Crystal  Symmetry  Case  Theory  Remark  Result
Co<sub>3</sub>Pt<sub>2</sub>Ni<sub>4</sub>  -  film, in (100) orientation,, about 11 Å thick (on the ordered crystal's own axes), with Ru for the outermost Ni  DFT-r2SCAN  -  calculated energy band gap 0.0 eV
Ir3RhIn4  I4/mmm  neutral Ir vacancy (14-fold site), 32-atom cell, from the pure elements  DFT-HSE06  doubtful: it includes the strain energy of another functional's geometry  E<sub>form</sub> 0.0 eV
TaWN  P4/nmm  (100) surface, 6.1 Å film  DFT-r2SCAN  -  electronic density of states near the Fermi level (within about 0.2 eV) 0.648 states/eV per atom
InGa<sub>5</sub>As<sub>4</sub>Sb<sub>2</sub>  No. 156  Si incorporated on the Ga sublattice (site 5 of 5), 1 in 15  DFT-HSE06  -  calculated occupied-unoccupied gap 0.000 eV
KLiTlSb  No. 160  (11-20) face, 9.4 Å film  DFT-r2SCAN  -  EA 2.8 eV
SrV<sub>2</sub>O<sub>6</sub> (strontium metavanadate)  No. 15  (001) face, 11.2 Å film  vdW-DF2  -  ionization potential 7.0 eV
Ir<sub>7</sub>Al  No. 225  neutral Ir antisite on the Al site, 32-atom cell  DFT-PBEsol  -  electronic density of states near the Fermi level (within about 0.4 eV) 0.806 states/eV per atom
HfTi2SiC4  P3m1  (11-20) surface, 5.0 Å film  DFT-PBEsol  -  EA 3.5 eV